amorphous SiO2 with 4.1 OH per nm², reaction O-H* + Ru(EtCp)2 → O-Ru(EtCp)* + EtCpH (Ru(EtCp)2 = bis(ethylcyclopentadienyl)ruthenium) at a full inhibitor layer of trimethoxy(propyl)silane (bound by Si(nPr)(OMe)3 + H* → SiC5H13O2* + CH4O; 2.8 per nm²), less one molecule per cell,, 1.45 nm² cell, gas at 10 Pa; transition-state theory on optB88-vdW//r2SCAN+rVV10 (remark: not checked against measurements; one patch of a glass that a learned potential made; the slab has a lower form; with estimated vibrations); Arrhenius E<sub>a</sub> of the reaction from the adsorbed state at 250 °C: 2.19 eV; log10(k/s⁻¹) from the adsorbed state at 250 °C: -10.0; log10 of the reverse rate constant in s⁻¹ at 250 °C: 5.2; −k<sub>B</sub> d ln k<sub>des</sub>/d(1/T) of the gaseous product at 250 °C: 1.40 eV; log10 of the first-order rate constant for desorption of the gaseous product in s⁻¹ at 250 °C: 4.2; base-10 logarithm of the reactive sticking coefficient, 250 °C: -19.7
bare RuAl(110), C atom (bonded to O and S, and to 2 Ru of the surface) of intact adsorbed COS, coverage 1.00 per nm²; RPBE ΔSCF on r2SCAN+rVV10 geometries (remark: its lab check passed, but had no case like this; at best metastable, as a reacted form is lower); C 1s core-electron binding energy (CEBE) from E<sub>F</sub> on a scale anchored to one measured line: 285.41 eV
SiMe3Cl adsorbed on bare β-Mo2N(001), molecular adsorption, coverage 0.69 nm⁻²; vdW-DF2 (remark: the same calculation in r2SCAN+rVV10 missed its lab check; the surface is metastable, as it has a lower form; at best metastable, as a reacted form is lower in r2SCAN+rVV10); energy of adsorption, negative when adsorption is favorable: -0.62 eV
AlMe3 adsorbed on bare α-MoO3(010), coverage 0.77 per nm², reacted: its Al on 2 O, rearranged, and in the adsorbate 1 Al-C bond opened and 1 C-C bond formed; rev-vdW-DF2//r2SCAN+rVV10 (remark: not checked against measurements; electrons probably enter the slab's conduction band, so it's sensitive to the cell and method; counts from the monomer, though the vapour can be largely dimers; other products may be lower); reaction energy for chemisorption from the gas, with reaction at the surface (negative = exothermic): -3.29 eV
clean (001)-oriented C54 TiSi<sub>2</sub> surface, C atom (bonded to 2 C and N) of intact adsorbed aniline, surface coverage 0.64 nm⁻²; r2SCAN on r2SCAN+rVV10 geometries (remark: the thin slab distorts; the surface is metastable, as it has a lower form; a bond of the surface opens); Q<sub>Bader</sub> of C (ground state): 0.23 e; Bader charge on core-ionised C, counting the hole's positive charge: -0.91 e; screening electrons gained by the adsorbate with the core hole (Bader count, which overstates charge transfer): 0.83
the gas-phase dissociation TiCl(OH)3 → TiCl(OH)2 + OH; ωB97M-V//ωB97X-D3(BJ) (remark: not checked against measurements); D_0: 4.28 eV
Si–N bond cleavage by aqueous OH⁻ in the silicon nitride cluster model Si(NH<sub>2</sub>)<sub>2</sub>(OH)-NHSiH<sub>3</sub>, explicit solvation by 3 further H2O, 1 mol dm⁻³ etchant, associative mechanism as an alternative to the lowest route found; r2SCAN-D4/SMD//B3LYP-D4 (remark: this method missed its lab check; ωB97M-V's Si-N barriers are far below those from measured etch rates); activation free energy at 25 °C (largest rise from the reactants or any earlier minimum): 57.2 kJ mol⁻¹
diamond cubic Si in Fd-3m, interstitial K, with the pure elements as reservoirs; HSE06 (remark: a lower state may be missing; not checked against measurements); ΔH<sub>f</sub> (E<sub>F</sub> = E<sub>VBM</sub> + E<sub>g</sub>/2): 4.41 eV; equilibrium charge state for a mid-gap Fermi level: 1 e; charge-state +1 formation energy (E<sub>F</sub> at the VB maximum): 3.84 eV
AlF adsorbed on Rh(111), cell cross-section 1.01 nm^2; RPBE//rev-vdW-DF2 (remark: not checked against measurements); integral adsorption energy per adsorbate at 1.0 nm⁻² (negative if bound): -2.78 eV; integral adsorption energy per adsorbate at 7.9 nm⁻² (negative if bound): -3.07 eV; integral adsorption energy per adsorbate at 8.9 nm⁻² (negative if bound): -3.00 eV; integral adsorption energy per adsorbate at 11.9 nm⁻² (negative if bound): -2.88 eV; integral adsorption energy per adsorbate at 13.9 nm⁻² (negative if bound): -2.57 eV; integral adsorption energy per adsorbate at 14.9 nm⁻² (negative if bound): -2.39 eV
coherent epitaxial Re film on W(110); PBEsol (remark: the same calculation in r2SCAN+rVV10 missed its lab check on wetting); layer 1 addition energy per atom, relative to the equilibrium bulk metal (negative: wets): 0.05 eV; layer 2 addition energy per atom, relative to the equilibrium bulk metal: 0.21 eV; layer 3 addition energy per atom, relative to the equilibrium bulk metal: 0.23 eV; Δγ for the first monolayer, bulk-metal reference: 0.13 J m-2; per-atom atomization energy of the first adsorbed monolayer, to free atoms and the bare substrate: 8.73 eV; energy per atom for the first ML to go subsurface, under the outermost substrate layer: 0.25 eV
Ru substituting for S in free-standing monolayer 2H-WS<sub>2</sub>; HSE06 (remark: such sites, shapes and spins missed their lab check); M<sub>tot</sub> (spin only, q = +1): 3 μB; minimum Ru–W distance for defect charge +1: 2.66 Å; Q<sub>B</sub>(Ru) at q = +1: 0.25 e; M<sub>tot</sub> (spin only, q = 0): 2 μB; minimum Ru–W distance for defect charge 0: 2.65 Å; Q<sub>B</sub>(Ru) at q = 0: 0.05 e
gas-phase reaction ReO3H → ReO3 + H; a collision-limit estimate on CCSD(T)//PBE0-D3(BJ) (remark: not checked against measurements); upper limit of log10 k∞ (k∞ in s⁻¹) at 200 °C: -20.5; upper limit of log10 k∞ (k∞ in s⁻¹) at 300 °C: -14.0; upper limit of log10 k∞ (k∞ in s⁻¹) at 400 °C: -9.4
an N vacancy near the interface of SiO2 on GaN(1-100), 6.2 Å into the GaN from interface 2, at a site bonded to 4 Ga; HSE06 (remark: one site in one model; this method missed its lab check); isotropic 69Ga hyperfine parameter at the most spin-polarized atom in charge state +2: 80.6 MHz
gas-phase electron-impact dissociative ionization e + V(OH)<sub>2</sub> → V(OH)⁺ + OH + 2e; PBE0-D3(BJ)//ωB97X-D3(BJ) (remark: not checked against measurements); thermodynamic threshold energy at 0 K: 11.88 eV
a-InGaZnO (In:Ga:Zn = 1:2:1), In atom (bonded to 5 O; to 6 O without the defect; 3.41 Å from the defect) at an O vacancy (charge +2; the missing O was bonded to 2 In and 1 Ga; nearest metals Ga at 2.0 Å, In at 2.0 Å, In at 2.9 Å, In at 3.4 Å and Ga at 3.5 Å); r2SCAN (remark: such values missed their lab check, which had only other elements; a learned potential made the glass; includes a lasting rearrangement of the glass); quadrupole coupling constant C_Q of ¹¹⁵In: -276 MHz; electric field gradient asymmetry parameter: 0.42
H-H bond scission in adsorbed H<sub>2</sub> to give 2 H* on Ru(10-15); RPBE//rev-vdW-DF2 (remark: it probably has a faster way to split); energy barrier for the surface reaction from the adsorbed initial state: 0.13 eV; transition-state level on the energy profile, with the gas-phase reactant as zero: -0.28 eV